{"formula": "FrK2As (francium potassium arsenide)", "sg": "Fm-3m", "xc": "HSE", "calculated bandgap energy [eV]": 1.29}
{"formula": "La3Au4Ge4 (lanthanum gold germanide)", "sg": "Immm", "xc": "r²SCAN", "calculated bandgap energy [eV]": 0.00}
{"formula": "RbPuTe2 (rubidium plutonium telluride)", "sg": "P6_3/mmc", "xc": "HSE", "calculated bandgap energy [eV]": 1.40}
{"formula": "K2Ag2BaCl6", "sg": "C2/m", "xc": "HSE", "calculated bandgap energy [eV]": 4.44}
{"formula": "TiMnFeAl", "sg": "F-43m", "xc": "HSE", "calculated bandgap energy [eV]": 0.00}
{"formula": "Ba2WS5", "sg": "I4mm", "xc": "HSE", "calculated bandgap energy [eV]": 1.20}
{"formula": "TbHo2TmN4 (terbium holmium thulium nitride)", "sg": "P2/m", "xc": "HSE", "remark": "4f levels left out", "calculated bandgap energy [eV]": 0.89}
{"formula": "ordered Ba0.5Sr0.5HfO3", "sg": "I-42m", "xc": "HSE", "calculated bandgap energy [eV]": 5.50}